DFT results

Task: estimate the r²SCAN result for C on Si's site next to Ge on Si's site in α-quartz SiO2 (P3221) (charge +1, C1 symmetry, atom: the defect's C, with 3 O as neighbours).
Answer: on-site force constant along the stiffest axis (all other atoms fixed) 75.4 eV/Å², self-force constant along the middle principal axis with the rest of the lattice frozen 70.8 eV/Å² and on-site force constant along the softest direction (all other atoms fixed) 18.5 eV/Å²